{"compound": "clean m-ZrO2(-111)", "system": "surface Zr atom (bonded to 6 O, and to Cl of the adsorbate; 1.3 Å below the adsorbate-free surface's top heavy atom; one of 2 alike) beside intact adsorbed BCl3, coverage 0.75 per nm²", "method": "PBEsol ΔSCF on r²SCAN+rVV10 geometries", "remark": "its lab check passed, but had no case like this; its calibration, in a metal, may not carry over; less sure for a transition metal in a compound", "Zr 3d5/2 binding energy (referenced to the vacuum level of the adsorbate-free surface, calibrated to one measured line) [eV]": 186.47}